DFT results

the surface reaction Ru(CH3)Cl3* + H* ⟶ RuCl3* + CH4* on the Ru(0001) slab was studied in RPBE//rev-vdW-DF2 (remark: the saddle is only one stage's, and another may be higher; DFT didn't follow the whole path), where its barrier height from the separately adsorbed reactants equals 0.47 eV.